Simulation summary

Compound, Case, Method, Remark, "Core-level Hf 4f7/2 binding energy (from the vacuum level of the adsorbate-free surface, calibrated to one measured line) [eV]"
fluorinated m-HfO2(001) with 7.6 bridging F/nm², "surface Hf atom (bonded to 4 O and 2 F, and to C of the adsorbate; 1.1 Å below the adsorbate-free surface's top heavy atom) beside intact adsorbed SiMe3(NHSiMe3), adsorbed at an areal density of 0.95/nm²", HSE06 ΔSCF on r2SCAN+rVV10 geometries, "its lab check passed, but had no case like this; one of several forms of this termination; the surface is metastable, as it has a lower form; its calibration, in a metal, may not carry over; less sure, as electrons probably drifted into a level that the hole pulls down; less sure for a transition metal in a compound", 22.75